First-principles data

| formula | symmetry | system | theory | result |
|---|---|---|---|---|
| Li5AlS4 | I41/amd | - | a learned potential, which relaxed it where DFT didn't | average atomic volume at the MLIP-relaxed geometry 16.09 Å^3/atom; MLIP formation energy of the MLIP-relaxed structure -1.371 eV/atom; ML-predicted energy above hull at the ML-relaxed geometry 176 meV/atom |
| EuCdSi | P6$_3$mc, no. 186 | - | r2SCAN meta-GGA | volume per atom 23.9 Å^3/atom |
| Sc$_3$Rh$_2$Sn$_3$ | P6$_3$/mcm, no. 193 | no spin | r2SCAN meta-GGA | formation energy -0.61 eV/atom |
| ZnBeGe2N4 | Amm2 | - | r2SCANh | net magnetization 0.00 μB per atom |
| Eu2Rh3Au | R-3m | - | r2SCAN+U, with Eu²⁺ and U = 5 eV | position of the lowest unoccupied 4f level (r2SCAN+U) 8.8 eV; position of the highest occupied 4f level (r2SCAN+U) -1.1 eV |
| double perovskite Ba$_2$LuTaO$_6$ | - | - | r2SCAN meta-GGA | net magnetization 0.00 μB per atom |
| rhombohedral Na2RuSbO6 | R-3 | - | r2SCAN meta-GGA | net magnetization 0.00 μB per atom |
| MnSbF$_8$ | P$\bar{1}$, no. 2 | - | r2SCAN meta-GGA | volume per atom 13.4 Å^3/atom |